BiTaN2S (#187), Cd_Bi defect, 1 out of 6
functional: DFT-LDA
remark: doubtful: it includes the strain energy of another functional's geometry
substitution energy: -0.24 eV

PtPdSi2 (#11)
functional: DFT-LDA
lattice constant a: 5.521 Å
lattice constant b: 3.553 Å
lattice constant c: 5.937 Å
density: 10.20 g/cm³
mean distance to the nearest neighbour: 2.413 Å
β of the conventional cell: 90.12 °